First-principles data

r²SCAN + spin-orbit coupling predicts that positive charge carriers (holes) in indium monotelluride in R3m (remark: The undoped crystal's own electrons and holes change the coefficient by 10 μV/K or more up to 10¹⁸ per cm³ at 900 K, and the second set's often at heavier doping and lower temperature too. Those values hang on the gap, and on giving electrons and holes the same relaxation time. r2SCAN usually makes a gap too narrow. HSE06 gives these bands a gap of 0.90 eV) has a Seebeck coefficient at 900 K (doping 1e+18 per cm³) of 203 μV/K, a Seebeck coefficient at 900 K (doping 1e+19 per cm³) of 307 μV/K and a Seebeck coefficient at 900 K (doping 1e+20 per cm³) of 144 μV/K. HSE06 + spin-orbit coupling gives positive charge carriers (holes) in CuAuAl₂O₄ in P6̄m2 a Seebeck coefficient at 900 K (doping 1e+18 per cm³) of 750 μV/K, a Seebeck coefficient at 900 K (doping 1e+19 per cm³) of 552 μV/K, a Seebeck coefficient at 900 K (doping 1e+20 per cm³) of 355 μV/K and a Seebeck coefficient at 900 K (doping 1e+21 per cm³) of 169 μV/K. r²SCAN + spin-orbit coupling gives negative charge carriers (e⁻) in octalithium stannate in R3̄ a Seebeck coefficient at 900 K (doping 1e+18 per cm³) of -578 μV/K, a Seebeck coefficient at 900 K (doping 1e+19 per cm³) of -381 μV/K, a Seebeck coefficient at 900 K (doping 1e+20 per cm³) of -193 μV/K and a Seebeck coefficient at 900 K (doping 1e+21 per cm³) of -60 μV/K. HSE06 + spin-orbit coupling predicts that negative charge carriers (e⁻) in MgGa₂SnN₄ in I4̄2m has a Seebeck coefficient at 900 K (doping 1e+18 per cm³) of -423 μV/K, a Seebeck coefficient at 900 K (doping 1e+19 per cm³) of -232 μV/K and a Seebeck coefficient at 900 K (doping 1e+20 per cm³) of -84 μV/K. HSE06 + spin-orbit coupling predicts that positive charge carriers (holes) in Sr₃Al₂Si₂ in Immm has a Seebeck coefficient at 900 K (doping 1e+18 per cm³) of -7 μV/K, a Seebeck coefficient at 900 K (doping 1e+19 per cm³) of -7 μV/K, a Seebeck coefficient at 900 K (doping 1e+20 per cm³) of -7 μV/K and a Seebeck coefficient at 900 K (doping 1e+21 per cm³) of -10 μV/K. HSE06 + spin-orbit coupling predicts that negative charge carriers (e⁻) in InTeS in P2₁/c has a Seebeck coefficient at 900 K (doping 1e+18 per cm³) of -38 μV/K, a Seebeck coefficient at 900 K (doping 1e+19 per cm³) of -182 μV/K and a Seebeck coefficient at 900 K (doping 1e+20 per cm³) of -170 μV/K. r²SCAN + spin-orbit coupling gives positive charge carriers (holes) in BaSnS₃ in Pnma (remark: The undoped crystal's own electrons and holes change the coefficient by 10 μV/K or more up to 10¹⁸ per cm³ at 900 K, and the second set's often at heavier doping and lower temperature too. Those values hang on the gap, and on giving electrons and holes the same relaxation time. r2SCAN usually makes a gap too narrow. HSE06 gives these bands a gap of 1.68 eV) a Seebeck coefficient at 900 K (doping 1e+18 per cm³) of 624 μV/K, a Seebeck coefficient at 900 K (doping 1e+19 per cm³) of 535 μV/K, a Seebeck coefficient at 900 K (doping 1e+20 per cm³) of 338 μV/K and a Seebeck coefficient at 900 K (doping 1e+21 per cm³) of 148 μV/K. HSE06 + spin-orbit coupling predicts that positive charge carriers (holes) in SnTe₂S₆ in C2/m has a Seebeck coefficient at 900 K (doping 1e+18 per cm³) of 665 μV/K, a Seebeck coefficient at 900 K (doping 1e+19 per cm³) of 559 μV/K, a Seebeck coefficient at 900 K (doping 1e+20 per cm³) of 362 μV/K and a Seebeck coefficient at 900 K (doping 1e+21 per cm³) of 166 μV/K. r²SCAN + spin-orbit coupling gives electrons in Al3O3N in Pnma a Seebeck coefficient at 900 K (doping 1e+18 per cm³) of -512 μV/K, a Seebeck coefficient at 900 K (doping 1e+19 per cm³) of -316 μV/K and a Seebeck coefficient at 900 K (doping 1e+20 per cm³) of -139 μV/K. HSE06 + spin-orbit coupling predicts that negative charge carriers (e⁻) in BaCaMgP₂ in Cmc2₁ has a Seebeck coefficient at 900 K (doping 1e+18 per cm³) of -556 μV/K, a Seebeck coefficient at 900 K (doping 1e+19 per cm³) of -360 μV/K, a Seebeck coefficient at 900 K (doping 1e+20 per cm³) of -184 μV/K and a Seebeck coefficient at 900 K (doping 1e+21 per cm³) of -87 μV/K. HSE06 + spin-orbit coupling gives electrons in AgCuZnSnTe4 in I-4 a Seebeck coefficient at 900 K (doping 1e+18 per cm³) of -93 μV/K, a Seebeck coefficient at 900 K (doping 1e+19 per cm³) of -189 μV/K and a Seebeck coefficient at 900 K (doping 1e+20 per cm³) of -156 μV/K. HSE06 + spin-orbit coupling gives negative charge carriers (e⁻) in Sr₂Ca(AsO₄)₂ in R3̄m a Seebeck coefficient at 900 K (doping 1e+18 per cm³) of -523 μV/K, a Seebeck coefficient at 900 K (doping 1e+19 per cm³) of -327 μV/K and a Seebeck coefficient at 900 K (doping 1e+20 per cm³) of -147 μV/K. HSE06 + spin-orbit coupling predicts that holes in CaSeO4 in Cmce has a Seebeck coefficient at 900 K (doping 1e+18 per cm³) of 834 μV/K, a Seebeck coefficient at 900 K (doping 1e+19 per cm³) of 636 μV/K, a Seebeck coefficient at 900 K (doping 1e+20 per cm³) of 438 μV/K and a Seebeck coefficient at 900 K (doping 1e+21 per cm³) of 242 μV/K. r²SCAN + spin-orbit coupling gives positive charge carriers (holes) in V₂O₃(SeO₄)₂ in C2/c a Seebeck coefficient at 900 K (doping 1e+18 per cm³) of 819 μV/K, a Seebeck coefficient at 900 K (doping 1e+19 per cm³) of 621 μV/K, a Seebeck coefficient at 900 K (doping 1e+20 per cm³) of 423 μV/K and a Seebeck coefficient at 900 K (doping 1e+21 per cm³) of 226 μV/K. HSE06 + spin-orbit coupling predicts that holes in Rb2AgNbS4 in Fddd has a Seebeck coefficient at 900 K (doping 1e+18 per cm³) of 775 μV/K, a Seebeck coefficient at 900 K (doping 1e+19 per cm³) of 576 μV/K, a Seebeck coefficient at 900 K (doping 1e+20 per cm³) of 379 μV/K and a Seebeck coefficient at 900 K (doping 1e+21 per cm³) of 188 μV/K. r²SCAN + spin-orbit coupling predicts that negative charge carriers (e⁻) in silver sulphite in P2₁/c has a Seebeck coefficient at 900 K (doping 1e+18 per cm³) of -760 μV/K, a Seebeck coefficient at 900 K (doping 1e+19 per cm³) of -562 μV/K, a Seebeck coefficient at 900 K (doping 1e+20 per cm³) of -363 μV/K and a Seebeck coefficient at 900 K (doping 1e+21 per cm³) of -164 μV/K. r²SCAN + spin-orbit coupling gives holes in orthorhombic YF3 in Pnma (remark: The holes are so heavy that they may hop rather than move in bands, which the calculation assumes) a Seebeck coefficient at 900 K (doping 1e+18 per cm³) of 921 μV/K, a Seebeck coefficient at 900 K (doping 1e+19 per cm³) of 722 μV/K, a Seebeck coefficient at 900 K (doping 1e+20 per cm³) of 524 μV/K and a Seebeck coefficient at 900 K (doping 1e+21 per cm³) of 326 μV/K. r²SCAN + spin-orbit coupling predicts that negative charge carriers (e⁻) in potassium dithiomolybdate in C2/c has a Seebeck coefficient at 900 K (doping 1e+18 per cm³) of -717 μV/K, a Seebeck coefficient at 900 K (doping 1e+19 per cm³) of -519 μV/K, a Seebeck coefficient at 900 K (doping 1e+20 per cm³) of -320 μV/K and a Seebeck coefficient at 900 K (doping 1e+21 per cm³) of -122 μV/K. r²SCAN + spin-orbit coupling gives positive charge carriers (holes) in La₂MgSnO₆ in R3̄ a Seebeck coefficient at 900 K (doping 1e+18 per cm³) of 858 μV/K, a Seebeck coefficient at 900 K (doping 1e+19 per cm³) of 660 μV/K, a Seebeck coefficient at 900 K (doping 1e+20 per cm³) of 462 μV/K and a Seebeck coefficient at 900 K (doping 1e+21 per cm³) of 264 μV/K. HSE06 + spin-orbit coupling predicts that positive charge carriers (holes) in hexagonal magnesium boron nitride has a Seebeck coefficient at 900 K (doping 1e+18 per cm³) of 818 μV/K, a Seebeck coefficient at 900 K (doping 1e+19 per cm³) of 620 μV/K, a Seebeck coefficient at 900 K (doping 1e+20 per cm³) of 421 μV/K and a Seebeck coefficient at 900 K (doping 1e+21 per cm³) of 225 μV/K. HSE06 + spin-orbit coupling gives positive charge carriers (holes) in BaGa(BO₃)F₂ in P6₃/m a Seebeck coefficient at 900 K (doping 1e+18 per cm³) of 844 μV/K, a Seebeck coefficient at 900 K (doping 1e+19 per cm³) of 645 μV/K, a Seebeck coefficient at 900 K (doping 1e+20 per cm³) of 447 μV/K and a Seebeck coefficient at 900 K (doping 1e+21 per cm³) of 247 μV/K. HSE06 + spin-orbit coupling gives electrons in BaCaSi in Pnma a Seebeck coefficient at 900 K (doping 1e+18 per cm³) of -299 μV/K, a Seebeck coefficient at 900 K (doping 1e+19 per cm³) of -326 μV/K, a Seebeck coefficient at 900 K (doping 1e+20 per cm³) of -170 μV/K and a Seebeck coefficient at 900 K (doping 1e+21 per cm³) of -80 μV/K. HSE06 + spin-orbit coupling gives electrons in Ga7AlAs8 in F-43m a Seebeck coefficient at 900 K (doping 1e+18 per cm³) of -409 μV/K, a Seebeck coefficient at 900 K (doping 1e+19 per cm³) of -254 μV/K and a Seebeck coefficient at 900 K (doping 1e+20 per cm³) of -179 μV/K. HSE06 gives negative charge carriers (e⁻) in RbTmS₂ in R3̄m a Seebeck coefficient at 900 K (doping 1e+18 per cm³) of -669 μV/K, a Seebeck coefficient at 900 K (doping 1e+19 per cm³) of -471 μV/K, a Seebeck coefficient at 900 K (doping 1e+20 per cm³) of -276 μV/K and a Seebeck coefficient at 900 K (doping 1e+21 per cm³) of -110 μV/K. HSE06 + spin-orbit coupling gives negative charge carriers (e⁻) in TiGeO₄ in P2₁/c a Seebeck coefficient at 900 K (doping 1e+18 per cm³) of -723 μV/K, a Seebeck coefficient at 900 K (doping 1e+19 per cm³) of -525 μV/K, a Seebeck coefficient at 900 K (doping 1e+20 per cm³) of -332 μV/K and a Seebeck coefficient at 900 K (doping 1e+21 per cm³) of -174 μV/K. HSE06 + spin-orbit coupling gives negative charge carriers (e⁻) in Zr₂Pt₂InSb in I4̄2d a Seebeck coefficient at 900 K (doping 1e+18 per cm³) of -671 μV/K, a Seebeck coefficient at 900 K (doping 1e+19 per cm³) of -513 μV/K, a Seebeck coefficient at 900 K (doping 1e+20 per cm³) of -316 μV/K and a Seebeck coefficient at 900 K (doping 1e+21 per cm³) of -133 μV/K. HSE06 + spin-orbit coupling gives positive charge carriers (holes) in Ca₂HfO₄ in Pbam a Seebeck coefficient at 900 K (doping 1e+18 per cm³) of 805 μV/K, a Seebeck coefficient at 900 K (doping 1e+19 per cm³) of 607 μV/K, a Seebeck coefficient at 900 K (doping 1e+20 per cm³) of 409 μV/K and a Seebeck coefficient at 900 K (doping 1e+21 per cm³) of 216 μV/K. HSE06 + spin-orbit coupling predicts that holes in SrPo in Fm-3m has a Seebeck coefficient at 900 K (doping 1e+18 per cm³) of 558 μV/K, a Seebeck coefficient at 900 K (doping 1e+19 per cm³) of 362 μV/K, a Seebeck coefficient at 900 K (doping 1e+20 per cm³) of 178 μV/K and a Seebeck coefficient at 900 K (doping 1e+21 per cm³) of 63 μV/K. r²SCAN + spin-orbit coupling gives negative charge carriers (e⁻) in Mo₃Te₂Se₂S₂ in P3m1 (remark: The undoped crystal's own electrons and holes change the coefficient by 10 μV/K or more up to 10²⁰ per cm³ at 300 K, up to 10²⁰ at 600 K and up to 10²⁰ at 900 K, and the second set's often at heavier doping and lower temperature too. Those values, of which some even have their sign reversed, hang on the overlap, and on giving electrons and holes the same relaxation time. r2SCAN can close a real gap. HSE06 gives these bands no gap) a Seebeck coefficient at 900 K (doping 1e+18 per cm³) of -1 μV/K, a Seebeck coefficient at 900 K (doping 1e+19 per cm³) of -2 μV/K, a Seebeck coefficient at 900 K (doping 1e+20 per cm³) of -16 μV/K and a Seebeck coefficient at 900 K (doping 1e+21 per cm³) of -34 μV/K. r²SCAN + spin-orbit coupling gives negative charge carriers (e⁻) in Li₅NbO₅ in C2/m a Seebeck coefficient at 900 K (doping 1e+18 per cm³) of -789 μV/K, a Seebeck coefficient at 900 K (doping 1e+19 per cm³) of -591 μV/K, a Seebeck coefficient at 900 K (doping 1e+20 per cm³) of -393 μV/K and a Seebeck coefficient at 900 K (doping 1e+21 per cm³) of -204 μV/K. HSE06 + spin-orbit coupling predicts that positive charge carriers (holes) in TeSeO in P2₁/m has a Seebeck coefficient at 900 K (doping 1e+18 per cm³) of 677 μV/K, a Seebeck coefficient at 900 K (doping 1e+19 per cm³) of 480 μV/K, a Seebeck coefficient at 900 K (doping 1e+20 per cm³) of 288 μV/K and a Seebeck coefficient at 900 K (doping 1e+21 per cm³) of 138 μV/K. HSE06 + spin-orbit coupling gives negative charge carriers (e⁻) in orthorhombic perovskite lead zirconium oxide in Pbam a Seebeck coefficient at 900 K (doping 1e+18 per cm³) of -557 μV/K, a Seebeck coefficient at 900 K (doping 1e+19 per cm³) of -362 μV/K, a Seebeck coefficient at 900 K (doping 1e+20 per cm³) of -188 μV/K and a Seebeck coefficient at 900 K (doping 1e+21 per cm³) of -67 μV/K.